{"compound": "AlGaNAs", "space_group": "R3m", "system": "As_{N}^{×}, vs. pure elements, 28 atoms/cell", "method": "DFT (LDA)", "remark": "doubtful: it includes the strain energy of another functional's geometry", "defect formation enthalpy ΔHf [eV]": 0.0}
{"compound": "MgZnO2", "space_group": "Cmmm", "method": "MACE-MPA-0 (machine-learned potential)", "bulk modulus B0 [GPa]": 104}